Calculated properties

When a Cᵢ⁰ center in Hf₃TaN₄ in Pmm2 (32-atom cell, from the pure elements) is calculated with PET-MAD-S 1.6 (machine-learned potential), the formation energy E_f is 4.7 eV.

We ran hybrid DFT (HSE06) on a Vac_Ni⁰ center in RuPtNi₂Si₈ in P1̄ (36-atom cell, from the pure elements) (remark: doubtful: it includes the strain energy of another functional's geometry) and found that its formation energy E_f is 2.8 eV.